Calculated properties

Q: What does PBEsol give for AlNiCuB$_2$ (Cmmm, No. 65) ((1+1) SL)?
A: The computed band gap is 0.00 eV.

Q: What does HSE06 give for PtPdV$_6$ (P$\bar{4}$m2, No. 115) ((2+2) SL)?
A: The computed band gap is 0.00 eV.

Q: What does LDA give for AgAuCu2Co2Sn2 (Pmmm) (2 + 2 superlattice)?
A: The computed band gap is 0.00 eV.

Task: estimate the HSE06 result for Co$_2$Ta (Fd$\bar{3}$m, No. 227).
Answer: computed band gap 0.00 eV